DFT results

crystal; symmetry; system; functional; remark; result
Ti2Bi; #139; (100) surface plane, d_slab = 4.1 Å; DFT (r2SCAN); doubtful: the cells may differ in a second way, such as a distortion that only some of them made, so their differences needn't come from the stated change; vacuum work function 3.85 eV
Sc5Hf3N8; #166; Cl-for-N substitution (Cl_N) (next to 2 Hf and 4 Sc), site fraction 1/16; PET-MAD-S 1.6 (machine-learned potential); -; substitution energy E_sub 3.56 eV
Mg5Rh2Pt; #55; Ni-for-Pt substitution (Ni_Pt), site fraction 1/4; vdW-DF-cx; doubtful: it includes the strain energy of another functional's geometry; substitution energy E_sub 1.54 eV
ordered Cd0.5Zn0.5Te; #160; Al-for-Zn substitution (Al_Zn), site fraction 1/7; DFT (r2SCAN); -; "cell parameter a 4.497 angstrom; c-axis lattice parameter 22.11 angstrom; average distance from the dopant site to its 4 nearest neighbors 2.700 angstrom; volumetric strain based on volume per atom 1.433 %"